Simulation summary

PtSe2, ultrathin sheet | DFT-HSE06 | E_vac − E_CBM: 4.3 eV
Hf3Se5S, ultrathin sheet, in-plane strain: +1.6%, biaxial | HSE06@PBE | E_vac − E_CBM: 4.5 eV
NaSbSeTe, sheet | rev-vdW-DF2 | E_vac − E_CBM: 4.4 eV
InS, ultrathin sheet, uniaxially strained in-plane by -1.5%, normal to a shortest lattice vector | DFT-PBE | E_vac − E_CBM: 4.6 eV
InSb3Te6, sheet | DFT-PBE (remark: doubtful) | E_vac − E_CBM: 4.8 eV
Ti2N2ClBr, ultrathin sheet, cell parameters taken from Zr2N2ClBr | DFT-PBE (remark: doubtful) | E_vac − E_CBM: 5.9 eV
Bi3SbTe6, ultrathin sheet | PBE+D3(BJ) | E_vac − E_CBM: 4.2 eV
WMoS4, ultrathin sheet, uniaxial strain of +2% parallel to the shortest primitive vector | HSE06@PBE | E_vac − E_CBM: 3.7 eV